Computed values

- monoclinic TaRuSi(010) surface (space group P2₁/m), thickness t = 7.4 Å: DFT-r2SCAN avg. NN distance rNN 2.437 Å, height difference between the highest and lowest nuclei in the film 6.150 Å, minimum nearest-neighbour distance 2.303 Å
- Ba2SeTe (space group P4/mmm), (110) surface, 16.9 Å film: optB86b-vdW (remark: doubtful: it includes the strain energy of another functional's geometry) γ_surf 0.39 J m⁻²